BaFeNiO8P2 (space group R3) was studied in GGA-PBEsol, where its electronic density of states near the Fermi level (within about 0.4 eV) equals 0.458 states/eV per atom, its spin polarization around the Fermi energy equals -100 %, its largest on-site spin moment equals 3.532 μ_B and its ΔH_mix relative to BaFe2P2O8 (R-3) and BaNi2P2O8 (R-3) equals 14.04 meV/atom. The (100) surface of Cs2AgBiCl6 (space group I4/m) (11.3 Å film) was studied in PET-OMAD-S (machine-learned potential), where its γ_surf equals 0.2 J/m2. Within GGA-PBEsol, the point defect Ba_{Cs} in Cl2Cs (space group I4/mmm) (1 out of 10) is found to have a computed E_gap (HOMO-LUMO) of 0.679 eV. Within HSE06, the neutral point defect V_{N} (site 1 of 3) in N3Nb2Zr (space group P-6m2) (supercell size: 48 atoms) is found to have an electronic density of states near the Fermi level (within about 0.4 eV) of 0.257 states/eV per atom. The point defect Nb_{Se} in Li4O5Se (space group C2/c) (1 out of 4) was studied in mBEEF, where its total magnetization of the cell equals 1 μ_B and its largest on-site spin moment equals 0.124 μ_B. Within GGA-PBEsol, the (10-10) Au2Ga2LaZn surface (space group P-3m1) (11.4 Å thick) is found to have a γ_surf of 1.3 J/m2. Within GGA-PBEsol, the (101) surface of Cu2ZnBr4 (space group I-42m) (10.0 Å film) is found to have an EA of 3.8 eV. The (11-20) surface of Ti4C2SbP (space group P-6m2) (7.9 Å film) was studied in HSE06, where its computed bandgap energy equals 0.0 eV.